r2SCAN meta-GGA predicts that monoclinic Y2Zr2N3 (C2/m, no. 12) has a shear modulus G of 106 GPa and a Young's modulus of 260 GPa.

r2SCAN meta-GGA predicts that tetragonal Y5Cd2Bi (I4/mcm, no. 140) has a magnetic moment of 0.00 μB per atom.

G₀W₀@r²SCAN, with spin-orbit coupling where it matters, averaged at 300 K, over all directions predicts that NaNbS2 (P63/mmc) has a mean effective mass of conduction electrons from one-shot GW of 0.63 m0.

r2SCAN meta-GGA gives tetragonal LiAlSiTe4 (I-4, no. 82) a crystallographic density Dx of 4.33 g/cm3, an energy above the lowest-energy combination of other phases of 16 meV per atom and a crystal binding energy relative to isolated atoms of 3.22 eV per atom.